Crystal	Symmetry	System	Functional	Remark	Result
bare Mo(110) slab	-	C atom (in CH3S; bonded to 3 H and S) of reacted MeSH (split into CH3S (on Mo) and H (on Mo)), coverage = 0.89/nm2	PBEsol ΔSCF on r2SCAN+rVV10 geometries	not checked against measurements; other products may be lower	core-level C 1s binding-energy shift (relative to C bonded to 3 H and S in gaseous MeSH, after adding the adsorbate-free surface's work function) -1.97 eV
single Cl adatom on clean AlN(10-10)	-	-	rev-vdW-DF2	not checked against measurements	adsorption energy relative to the free atom (negative = bound) -3.012 eV
process AuBr(g) + e⁻ → Au⁺(g) + Br(g) + 2e⁻	-	-	B2GP-PLYP-D3(BJ)//ωB97X-D3(BJ)	not checked against measurements	0 K thermochemical threshold energy 11.79 eV
anatase TiO2	I41/amd	F on O's site next to interstitial H, charge +2, atom: Ti with 5 O at 1.87 to 1.94 Å and 1 F at 2.22 Å, 2.2 Å from the defect	r2SCAN	-	ground-state q$_{Bader}$(Ti) 2.33 e; Bader charge difference Δq of Ti (defective minus pristine crystal) 0.00 e
gas-phase reaction BH2(NMe2) → BH(NMe2) + H	-	-	a collision-limit estimate on CCSD(T)//PBE0-D3(BJ)	not checked against measurements	log₁₀ of the upper-bound high-pressure-limit rate coefficient in s⁻¹ at 200 °C -31.9; log₁₀ of the upper-bound high-pressure-limit rate coefficient in s⁻¹ at 300 °C -23.3; log₁₀ of the upper-bound high-pressure-limit rate coefficient in s⁻¹ at 400 °C -17.2
2H-phase WSe$_2$ (P63/mmc) with 2% Nb-for-W substitution (dopant concentration 3.2×10²⁰ cm⁻³)	-	non-SOC calculation, bulk layered phase, ordered array of charge-neutral dopants, undoped lattice constants from r2SCAN+rVV10	TASK on r2SCAN+rVV10 geometries	not checked against measurements	band velocity at the Fermi surface normalized to the undoped band's (corrected for the dopant array's band folding) 0.98; unfolded spectral weight at the Fermi wave vector k$_F$ 82 %; fraction of the band's weight on niobium at the Fermi surface 5.4 %; host band weight on the substitution site before doping (at the Fermi surface) 1.4 %
gas-phase ion-pair formation e⁻ + Si(tBu)Cl3 → Si(tBu)Cl2⁺ + Cl⁻ + e⁻	-	-	PBE0-D3(BJ)//ωB97X-D3(BJ)	not checked against measurements	0 K thermochemical threshold energy 8.22 eV
α-cristobalite SiO$_2$(101) surface with 4.9 single silanol groups/nm²	-	reaction O-SiHCl2* + NH2 → O-SiCl2* + NH3 (hydrogen abstraction by a radical; following O-H* + SiHCl3 → O-SiHCl2* + HCl; the grafted Si is bonded to one O of the surface), lateral cell size 1.63 nm²	transition-state theory on r2SCAN+rVV10	not checked against measurements; depends by tenths of an eV on whether the radical is hydrogen-bonded; depends on whether the radical takes a hydrogen bond	log10 of the reaction rate per free site (s⁻¹) from the gas phase at 1 Torr and 100 °C 3.0; log10 of the reaction rate per free site (s⁻¹) from the gas phase at 1 Torr and 200 °C 3.2; log10 of the reaction rate per free site (s⁻¹) from the gas phase at 1 Torr and 300 °C 3.3; log10 of the reaction rate per free site (s⁻¹) from the gas phase at 1 Torr and 400 °C 3.4
Si-C bond breaking by HF in the water-solvated SiF$_3$-CH$_3$ cluster model of a low-permittivity organosilicate	-	extra explicit waters: 4, etchant: 1 M, mechanism: associative	ωB97M-V/SMD//B3LYP-D4	this method missed its lab check; the change with temperature is unreliable	Gibbs energy of activation at 80 °C taken as the largest increase from the reactants or any preceding minimum 150.7 kJ/mol; log10 of the per-bond transition state theory rate in s⁻¹ at 80 °C in 1 M etchant -9.4
CF$_3$COOH adsorbate on an a-Si$_2$N$_2$O slab (areal densities in nm⁻²: NH$_2$ = 1.7, OH = 3.4, NH = 3.4)	-	coverage 0.85 per nm², reacted: 1 of its O on 1 Si, 1 of its C on 1 N, inserted into a surface bond, and in the surface 1 Si-N bond opened	rev-vdW-DF2//r2SCAN+rVV10	not checked against measurements; one small patch, and a learned potential made the glass; the surface is metastable, as it has a lower form; other products may be lower	E$_{ads}$ for reactive adsorption from the gas phase (negative if exothermic) -1.13 eV
low-density amorphous structure of InGaZnO$_4$ at 4.75 grams per cubic centimetre	-	O atom (bonded to 2 In and 1 Ga; 3.24 Å from the defect) at interstitial H (charge -1; as a hydroxyl; nearest metals Zn at 2.6 Å, In at 2.7 Å, Ga at 2.7 Å, Zn at 2.8 Å and Ga at 2.9 Å)	HSE06 on r2SCAN geometries	such values missed their lab check; a learned potential made the glass; metals trap two of the electrons, and in HSE06 such forms are almost never as stable as charge +1; includes a lasting rearrangement of the glass	C_Q(¹⁷O) 4.72 MHz
NO adlayer on Si-terminated C54-TiSi$_2$(111)	-	lateral cell area: 1.36 nm²	r2SCAN+rVV10//rev-vdW-DF2	not checked against measurements; at best metastable in rev-vdW-DF2; lies above a mixture of thinner and denser layers in rev-vdW-DF2; may be too high, as it was run without spin	average E$_{ads}$ at 5.9 adsorbates/nm², negative for exothermic adsorption -2.27 eV
PF3 adsorbed on Co(0001)	-	-	rev-vdW-DF2	-	shortest adsorbate-to-substrate P–Co bond distance 2.06 Å; internal F-P bond length of the adsorbate 1.59 Å
MoF6 adsorbed on diamond(100)-(2×1), with one H on each dimer atom	-	coverage 0.99 per nm², intact	r2SCAN+rVV10	not checked against measurements; the gap nearly closes, so it's sensitive to the cell and method	E$_{ads}$ (negative for stable adsorption) -0.56 eV
vitreous GeS$_2$	-	one H2 molecule	transition-state theory on r2SCAN on r2SCAN+rVV10 geometries	not checked against measurements; a learned potential made the glass; uncertain by an order of magnitude or more; a real film may be far more permeable; in some cells the top is approximate, as no saddle converged, or one of the path's saddles is unconfirmed, so the barrier may be too low	median log10 gas permeability over 5 cells (mol·m⁻¹·s⁻¹·Pa⁻¹, dilute limit, 25 °C) -18.4; median log10 gas permeability over 5 cells (mol·m⁻¹·s⁻¹·Pa⁻¹, dilute limit, 200 °C) -16.2; median log10 gas permeability over 5 cells (mol·m⁻¹·s⁻¹·Pa⁻¹, dilute limit, 400 °C) -15.0
a regular O atom near the interface of amorphous Al2O3 on amorphous InGaZnO4	-	2.4 Å into the amorphous InGaZnO4 from interface 1, total charge +1, reaction: O-H → H on another O, sought towards the channel's middle	r2SCAN	one path at one site in one model; may include a change elsewhere in the stack; an end point may not be fully relaxed; the products have a lower arrangement; not checked against measurements	barrier height for the reverse reaction 0.19 eV; energy of reaction (final minus initial state) -0.02 eV
Ru(0001), with a quarter layer of O in hcp hollows (2×2)	-	C atom (in C2H6N; bonded to 3 H and N; C-N 1.47 Å) of the adsorbed product of the step Ti(NMe2)4 → Ti(NMe2)3* + NMe2*, coverage 0.99 per nm²	PBEsol ΔSCF on r2SCAN+rVV10 geometries	not checked against measurements; the product may have lower forms	ΔBE(C 1s) relative to C bound to 3 H and N in TDMAT vapor, with the surface's pre-adsorption work function φ added -0.32 eV
CH3CH2C(O)CHCCHC(a) → CH3CH2C(O)CHCCC(a) + H(a) on the Ir(211) facet	-	-	r2SCAN+rVV10//rev-vdW-DF2	not checked against measurements	reaction energy E$_{rxn}$, non-interacting separate adsorbates 0.19 eV
tin atom replacing selenium in a free-standing 2H-MoSe$_2$ monolayer	-	-	dielectric-dependent range-separated hybrid r2SCAN	such values missed their lab check	(1+/0) charge transition level above the VBM 0.46 eV; (1+/0) charge transition level below the CBM 1.97 eV; defect level ε(+1/0) with respect to the vacuum level -5.52 eV; (0/1-) charge transition level above the VBM 1.57 eV; (0/1-) charge transition level below the CBM 0.87 eV; defect level ε(0/-1) with respect to the vacuum level -4.42 eV
W(110)–amorphous Al$_2$O$_3$–W(110) junction with O added at an areal density of 6.2 nm⁻²	-	O atom (bonded to 1 Al at 1.81 Å and 3 W at 2.03 to 2.15 Å; 3.0 Å from the defect's centre; 1.1 Å outside the electrode's outer plane) at Cl on O's site (1.8 Å into the amorphous Al2O3 from the electrode's outer plane) in a stack	LAK ΔSCF on r2SCAN geometries	atoms' shifts narrowly missed their lab check; one small model of the interface; the stack has a lower, rebuilt form; includes a wider rearrangement of the stack; atoms move off their sites	O 1s core-level shift (CLS) referenced to the same atom in the defect-free cell 0.79 eV
Rh(acac)(CO)2 adsorbed on Si-terminated MnP-type RhSi(011) (axes b < a < c)	-	acac: acetylacetonate	RPBE//rev-vdW-DF2	the same calculation in rev-vdW-DF2 missed its lab check	adsorption energy (negative values indicate binding) -0.91 eV; ΔE$_f$ [Rh(s), CH$_4$(g), H$_2$O(g), H$_2$(g) reference] 9.49 eV
gas-phase reaction GaH3(py) → GaH3 + pyridine	-	py: pyridine	a collision-limit estimate on ωB97M-V//PBE0-D3(BJ)	not checked against measurements	log₁₀ of the upper-bound high-pressure-limit rate coefficient in s⁻¹ at 200 °C 6.7; log₁₀ of the upper-bound high-pressure-limit rate coefficient in s⁻¹ at 300 °C 8.4; log₁₀ of the upper-bound high-pressure-limit rate coefficient in s⁻¹ at 400 °C 9.6
Mg and Zr co-doped wurtzite GaN (16.7% and 16.7% of cation sites, respectively)	-	(0001) film, 0% epitaxial strain, one Ga$_{32}$Mg$_8$Zr$_8$N$_{48}$ SQS supercell, single-domain state	r2SCAN+rVV10	not checked against measurements	piezoelectric stress coefficient e$_{33}$ 1.83 C m⁻²; piezoelectric stress coefficient e$_{31}$ -0.52 C m⁻²; piezoelectric stress coefficient e$_{15}$ -0.29 C m⁻²; piezoelectric stress constant e$_{31}$,f of a clamped thin film -1.36 C m⁻²
adsorbate-free W(100)	-	one impact of a neutral 8 eV He atom, θ = 0° from the surface normal, impact parameters b$_1$ = 1.86 Å and b$_2$ = 1.99 Å (both top-layer W), T$_{slab}$ = 0 K, depth = 0 at the topmost host atom, negative above	r2SCAN molecular dynamics	one trajectory, not a mean	ΔE$_{pot}$ at 22.8 fs 6.52 eV; ΔE$_{pot}$ at 26.6 fs 5.77 eV; ΔE$_{pot}$ at 40.8 fs 3.68 eV; ΔE$_{pot}$ at 49.3 fs 1.05 eV; ΔE$_{pot}$ at 53 fs 0.73 eV; ΔE$_{pot}$ at 60.2 fs 0.67 eV